First-principles data

| Crystal | Method | Vertical offset of Zr above the highest atoms of the clean substrate [angstrom] | Distance of Zr from the ideal lattice position [angstrom] | Distance between Zr and the closest Co atom [angstrom] | Distance between Zr and the closest Si atom [angstrom] | Bader charge of the zirconium atom [e] | Maximum host-atom displacement Δr_max [angstrom] |
|---|---|---|---|---|---|---|---|
| substitutional Zr at the Si site 1.9 Å below the Co/Si-terminated CoSi2(110) surface | rev-vdW-DF2 | -1.75 | 0.12 | 2.40 | 2.74 | 1.38 | 0.26 |